Calculated properties

Task: estimate the DFT (r2SCAN) result for the (11-20) facet of rhombohedral MgZr2N in R3m, No. 160 (t_film = 4.9 Å).
Answer: mean distance to the nearest neighbour 2.375 Å, distance between the film's outermost nuclei 3.174 Å and shortest distance between two atoms 2.067 Å

Q: What does DFT (r2SCAN) give for orthorhombic Cs4N6BrCl in Cmmm, No. 65?
A: The mean electron mass is 0.72 m_e.

Task: estimate the hybrid DFT (HSE06) result for In substituting for Si (next to 7 Co and 1 Pt) in Co3Pt2NiSi3 in P3m1 (1 in 12).
Answer: density of states within about 0.4 eV of the Fermi level 0.322 states/eV per atom

Task: estimate the mBEEF result for boron-site nitrogen in orthorhombic Mg2Rh5B4 in Fmmm, No. 69 (dopant: N, 25%).
Answer: density of states within about 0.4 eV of the Fermi level 0.321 states/eV per atom

Task: estimate the DFT (PBEsol) result for a neutral palladium-site vacancy (site 3 of 4) in tetragonal FePd9Sn2 in P4/mmm, No. 123 (calculated in a cell of 24 atoms).
Answer: mean outward shift of the defect site's first shell of neighbours -0.029 Å and largest shift of a host atom 0.055 Å

Task: estimate the HISS result for the (11-20) facet of hexagonal scandium monotelluride in P6_3/mmc, No. 194 (t_film = 10.2 Å).
Answer: theoretical band gap 0.0 eV

Q: What does hybrid DFT (HSE06) give for the (100) facet of monoclinic Au3Cu7 in C2/m, No. 12 (t_film = 13.3 Å)?
A: The work function is 4.5 eV.

Task: estimate the optB88-vdW result for the (100) facet of tetragonal SrPd2Ge2 in I4/mmm, No. 139 (t_film = 4.4 Å).
Answer: work function 3.8 eV

Q: What does DFT-LDA give for a (110)-oriented slab of TiRhAs (thickness ≈ 8 Å, indices referred to the ordered cell, P substituted for the outermost As) (remark: doubtful: the gap is so narrow that the bands may be crossed or inverted)?
A: The theoretical band gap is 0.1 eV.

Task: estimate the DFT (r2SCAN) result for monoclinic Ga6P5Sb in Cm, No. 8.
Answer: hole mass (harmonic mean over directions) 0.208 m_e

Task: estimate the GAM result for tetragonal Nb4Ru4C3N in I4mm, No. 107.
Answer: density of states within about 0.4 eV of the Fermi level 0.659 states/eV per atom

Q: What does HSE12s give for a (110)-oriented slab of Pt8Pd (~12 Å thick ({100} of the parent cubic lattice), outermost Pt replaced by Ni)?
A: The density of states within about 0.2 eV of the Fermi level is 0.479 states/eV per atom, the spin polarisation near the Fermi level is -45.96 % and the largest spin moment on one atom is 1.672 μB.

Q: What does hybrid DFT (HSE06) give for the (110) facet of tetragonal K2NiO2 in I4/mmm, No. 139 (t_film = 8.3 Å)?
A: The surface energy is 0.2 J/m2.

Task: estimate the DFT (r2SCAN) result for the (11-20) facet of trigonal K3Cl2I in P-3m1, No. 164 (t_film = 4.6 Å).
Answer: electron affinity 1.1 eV

Task: estimate the DFT (r2SCAN) result for orthorhombic TaCo2B4 in Immm, No. 71.
Answer: density of states within about 0.4 eV of the Fermi level 0.285 states/eV per atom

Q: What does hybrid DFT (HSE06) give for a neutral aluminum-site vacancy in rhombohedral Sc4PdZnAl2 in R-3m, No. 166 (calculated in a cell of 32 atoms)?
A: The density of states within about 0.4 eV of the Fermi level is 0.461 states/eV per atom.

Q: What does HISS+SOC give for a (110)-oriented slab of Zr4NS (film thickness ca. 8 Å, Miller indices {100} in the underlying tetragonal lattice, Te substitution at the outermost S positions)?
A: The theoretical band gap is 0.0 eV.

Task: estimate the PET-OMAD-S (machine-learned potential) result for La3Pt4Zn3Cd in Cm.
Answer: transverse speed of sound in a polycrystal 1.234 km/s and elastic Debye temperature 152.0 K

Q: What does DFT (PBEsol) give for a neutral zinc-site vacancy in orthorhombic Sc4ZnS2 in Cmcm, No. 63 (28-atom simulation cell, with respect to the elemental phases) (remark: doubtful: it relaxed to a cell whose proportions differ from the given one's by over 8%)?
A: The defect formation energy is 1.6 eV.

Q: What does MACE-MPA-0 (machine-learned potential) give for Sc4Bi2O in I4/mmm (remark: without LO-TO splitting)?
A: The top optical phonon is 400 cm-1.

Q: What does DFT-LDA give for the (100) facet of tetragonal CaRuRhAs2 in I-4m2, No. 119 (t_film = 6.1 Å)?
A: The density of states within about 0.2 eV of the Fermi level is 0.442 states/eV per atom.

Task: estimate the hybrid DFT (HSE06) result for scandium-site zirconium (14-fold site) in rhombohedral Sc4PtCu2Ga in R-3m, No. 166 (site fraction 1/16).
Answer: substitution energy 0.5 eV

Task: estimate the DFT (PBEsol) result for neutral fluorine at an interstitial site in orthorhombic MgY2S4 in Cmc2_1, No. 36 (42-atom simulation cell, with respect to the elemental phases).
Answer: defect formation energy -2.0 eV

Q: What does DFT (r2SCAN) give for tetragonal Mn3NiSn8 in P422, No. 89 (remark: not the ground state)?
A: The density of states within about 0.4 eV of the Fermi level is 0.541 states/eV per atom, the spin polarisation near the Fermi level is -20.31 % and the largest spin moment on one atom is 3.825 μB.

Task: estimate the vdW-DF-cx result for orthorhombic Sr2Pd3P3 in Immm, No. 71.
Answer: density of states within about 0.4 eV of the Fermi level 0.370 states/eV per atom

Q: What does hybrid DFT (HSE06) give for a neutral Ti vacancy in MgTiO3 in P-1 (30-atom cell)?
A: The theoretical widest gap near the Fermi level is 2.537 eV, the theoretical gap between filled and empty levels is 0.881 eV, the net spin moment of the cell is 4 μB and the largest spin moment on one atom is 1.286 μB.
When undoped MgTiO3 (geikielite, R-3) is measured, the band gap is 3.7 eV.

Q: What does DFT (PBEsol) give for zinc-site indium in rhombohedral La2Rh3Zn in R-3m, No. 166 (site fraction 1/4)?
A: The substitution energy is 0.1 eV.

Q: What does DFT (PBEsol) give for the (110) facet of orthorhombic Fr2Te3 in Cmc2_1, No. 36 (t_film = 13.9 Å)?
A: The surface energy is 0.2 J/m2.

Q: What does DFT (PBEsol) give for the (100) facet of tetragonal YPdBi2 in P4/nmm, No. 129 (t_film = 9.2 Å)?
A: The surface energy is 0.9 J/m2.

Task: estimate the HISS result for the (001) surface of Fe3N2 in Pnma (5.5 Å film) (remark: doubtful: the cells may be in different spin or electronic states, so their differences needn't come from the stated change).
Answer: largest spin moment on one atom 3.422 μB

Q: What does vdW-DF-C09 give for a two-dimensional (2D) nanosheet of rhombohedral Sr2SeBr2 in R-3m, No. 166 (thickness 1 layer)?
A: The cleavage energy is 0.2 J/m2.

Q: What does HSE06+D3 give for orthorhombic ordered MoS0.5Se1.5 in Pmc2_1, No. 26?
A: The theoretical smallest direct gap is 1.789 eV.